Calculated properties

With PBEsol, we obtain for RbLiSe (P4/nmm) (+2.4% uniaxial strain along [100], other dimensions held) a mean NN distance of 2.892 Å, a minimum first-shell distance around Rb of 3.393 Å and a longest center-to-vertex distance in the Rb coordination polyhedron of 4.069 Å.
With HSE06, we obtain for ZrCaSeO6 (P312, trigonal) a m_e* of 0.56 mₑ.
With HSE06, we obtain for BiAu2AgBa4 (R3m, rhombohedral) (ordered R3m structure with 75% unlike-atom pairs) (remark: doubtful: it includes the strain energy of another functional's geometry) a ΔE_f of -0.68 eV per atom.
With CHGNet 0.3.0 (machine-learned potential), we obtain for NiGaSn2O6 (R3) a lowest zone-center optical phonon frequency (negative if imaginary) of 92.68 cm⁻¹.